First-principles data

[r²SCAN+rVV10] Co3In7 (Im-3m, cubic), neutral In vacancy defect (7-fold site), 40-atom cell, In-rich: formation enthalpy = 1.1 eV
[WC] Mg3Zn5O8 (R3m, rhombohedral), neutral Zn vacancy defect (site 2 of 5), 48-atom cell, from the pure elements (remark: doubtful: it includes the strain energy of another functional's geometry): formation enthalpy = 6.2 eV
[PBEsol] HfTa2WSi2 (Fmm2, orthorhombic), neutral Hf on the W site, 36-atom cell, from the pure elements: formation enthalpy = -0.9 eV
[PBEsol] Fr2AgInCl6 (Fm-3m, cubic), neutral Cl vacancy defect, 40-atom cell, from the pure elements: formation enthalpy = 2.4 eV